Calculated properties

Crystal & Symmetry & Functional & Shortest I-Ir interatomic distance [Å] \\
\hline
iridium(III) iodide & Fddd & rev-vdW-DF2 & 2.683 \\